According to r2SCAN, AgRh3Sc4 (P4/mmm, no. 123) has an incompressibility of 125 GPa. According to r2SCAN, Mg6La2Ge3 (P-62m, no. 189) has an incompressibility of 56 GPa.